Crystal	Space group	Functional	Shear modulus [GPa]	Young's modulus [GPa]	Poisson ratio	Density [g/cm³]	Hydrostatic bulk modulus [GPa]	Universal anisotropy index
YPd3O6	Cmmm	DFT-r2SCAN	66.3	179	0.35	6.97	194	0.65
HfTiIr$_2$Sb$_2$	Pm, monoclinic	DFT-r2SCAN	74.4	195	0.31	11.8	170	0.03
Y$_3$CoGa$_3$Si$_2$	P-62m, hexagonal	DFT-r2SCAN	69.3	166	0.20	5.86	91.2	0.38
Ba4Ga6O12S	I-43m	DFT-r2SCAN	26.2	70.6	0.35	4.30	78.0	0.42
MgRh$_2$Al	P4/mmm, tetragonal	DFT-r2SCAN	95.7	240	0.25	7.68	163	0.03
ZrFe2SiP	I4mm	DFT-r2SCAN	118	278	0.18	6.62	143	0.04
C$_9$H$_{15}$GdO$_{12}$	Cc, monoclinic	r2SCAN+rVV10	14.1	38.2	0.36	2.58	35.7	19
TmWO$_4$Br	P-1, triclinic	DFT-r2SCAN	28.0	73.3	0.31	6.79	63.3	1.1
Pd$_2$Pt$_3$B$_2$	C2/m, monoclinic	DFT-r2SCAN	34.1	96.2	0.41	15	173	2.0
sodium tetratellurite	P-1, triclinic	DFT-r2SCAN	17.6	44.3	0.26	4.96	26.2	2.9
Ca$_2$MgPtO$_6$	P2$_1$/c, monoclinic	DFT-r2SCAN	68.8	178	0.29	5.70	145	0.10
CaAg$_4$	I4/m, tetragonal	DFT-r2SCAN	17.6	48.3	0.37	7.98	60.8	2.9